Calculated properties

## B1 Li1 O3 Zn1 (P$\bar{1}$, triclinic), neutral Li$_\text{i}$, 48-atom simulation cell
r2SCAN results
largest shift of a host atom: 1.450 Å

## Bi1 Cl6 In1 K2 (R3, rhombohedral), neutral K$_\text{i}$, 30-atom simulation cell
r2SCAN results
largest shift of a host atom: 0.755 Å